DFT (r2SCAN) predicts that ScGa₃O₆ in Pna2₁ has a formation energy of -2.48 eV/atom.
DFT (r2SCAN) gives TlNbSeBr4 in C2 a ferroelectric double-well depth of 60.5 meV atom⁻¹ and a polarisation switching energy barrier Eb of 60.5 meV atom⁻¹.
hybrid DFT (HSE06) predicts that Ba2BeF6 in Fm-3m has a formation energy of -3.73 eV/atom.
DFT (r2SCAN) gives LuTcB₄ in Pmma a net magnetic moment μ of 0.00 μB per atom.
r2SCAN+D4 with independent particles and r2SCAN+D4's gap, at long wavelengths gives ZnCl2 in Pna21 a static birefringence Δn (IPA) of 0.005 and a n(0) (IPA) of 1.79. In the lab, ZnCl2 (α, I-42d) shows a refractive index of 1.713 (at 589 nm, higher of two principal indices).
DFT (r2SCAN) predicts that Ti₃Mo₂Si₃B in P6₃/mcm has a volume of 13.6 Å³ per atom.
r2SCANh gives LiAlSiS₄ in I4̄ a volume of 21.2 Å³ per atom.
DFT (r2SCAN) gives K₃Nb₂V₃O₁₄ in P31m a formation energy of -2.56 eV/atom.
r2SCAN+rVV10 gives orthorhombic SnS in Pnma a layer exfoliation energy of 31.2 meV/Å^2.
r2SCAN+rVV10 gives TaTeSe in P3m1 a layer exfoliation energy of 24.2 meV/Å^2.
r2SCAN+rVV10 with independent particles and HSE06's gap, where absorption reaches 1 per μm predicts that CsGaSe₂-mC16 in C2/c (remark: by direct transitions alone, 0.21 eV above the indirect gap) has a photon energy at which the absorption coefficient reaches 1 μm⁻¹ of 3.75 eV.
r2SCAN+rVV10 predicts that Ti₂Mo₃Si₃ in P1 has a volume of 14.3 Å³ per atom.